## TlP6Cl (Pc)
DFT (LDA) results
formation energy: -0.20 eV/atom

## TiSiO₄ (P3₁21)
r2SCAN+U results
formation energy: -3.12 eV/atom

## SrNiCo₂O₆ (P1̄)
r2SCAN+U results
formation energy: -1.42 eV/atom

## Zr4CdGa2 (Cmmm)
DFT (r2SCAN) results
formation energy: -0.42 eV/atom

## Hg2MoSe2 (P63/mmc)
HSEsol results
formation energy: -0.45 eV/atom

## CrReO5 (P4/n)
r2SCAN+U results
formation energy: -1.81 eV/atom

## Tb₂PdAg (Fm3̄m)
DFT (PBE) results
formation energy: -0.59 eV/atom

## Tl₂Cd₃PoTe₃ (P3̄m1)
r2SCAN+rVV10 results
formation energy: -0.37 eV/atom

## TlSr2TaO6 (I4/m)
r2SCANh results
formation energy: -2.66 eV/atom

## PuB₆ (Pm3̄m)
DFT (PBE) results
formation energy: -0.40 eV/atom

## VMnB₂ (Amm2)
DFT (r2SCAN) results
formation energy: -0.64 eV/atom

## C14 ScMn₂ (P6₃/mmc)
DFT (PBE) results
formation energy: -0.12 eV/atom

## Ta₂N₃ (P3̄m1)
r2SCAN+rVV10 results
formation energy: -1.03 eV/atom

## MnPdAu (Cmmm)
DFT (r2SCAN) results
formation energy: -0.40 eV/atom

## Al₃VO₆ (P1̄)
r2SCAN+U results
formation energy: -3.15 eV/atom

## Fe3VO6 (Pna21)
DFT (r2SCAN) results
formation energy: -1.91 eV/atom

## Ba₃Y₄O₉ (R3)
DFT (PBE) results
formation energy: -3.19 eV/atom

## KCuP (P6₃/mmc)
r2SCAN+rVV10 results
formation energy: -0.31 eV/atom

## Ba₂Mn₂GeSb₃ (Imm2)
DFT (r2SCAN) results
formation energy: -0.69 eV/atom

## K₂Na₃V₅O₁₀ (R3̄m)
DFT (r2SCAN) results
formation energy: -2.34 eV/atom

## Ni₃Te₄ (C2/m)
DFT (r2SCAN) results
formation energy: -0.19 eV/atom

## Cu₂MnO₄ (P2₁2₁2)
DFT (r2SCAN) results
formation energy: -1.21 eV/atom

## Li₄SnS₄ (I4̄2m)
r2SCAN+rVV10 results
formation energy: -1.13 eV/atom

## BaCdH₄ (I4̄2m)
DFT (r2SCAN) results
formation energy: -0.29 eV/atom

## Fe2Sc2F13 (P-4)
DFT (r2SCAN) results
formation energy: -3.17 eV/atom

## LaWN₃ (Pna2₁)
hybrid DFT (HSE06) results
formation energy: -1.02 eV/atom

## SeOBr₂ (P2₁)
r2SCAN+D4 results
formation energy: -0.35 eV/atom
experiment: SeOBr2 (phase not stated): formation enthalpy = -140 kJ/mol (298.15 K)

## AgSi2BP4 (I-42m)
HSEsol results
formation energy: -0.18 eV/atom

## cubic double perovskite Cs₂AgInI₆
DFT (r2SCAN) results
formation energy: -1.04 eV/atom

## Th₃N₄ (R3̄m)
DFT (PBEsol) results
formation energy: -1.68 eV/atom
experiment: formation enthalpy = -1298 kJ/mol (298 K)

## YCuB₄ (Cmmm)
DFT (PBE) results
formation energy: -0.37 eV/atom

## Ca2Mo3O8 (R3m)
DFT (r2SCAN) results
formation energy: -2.54 eV/atom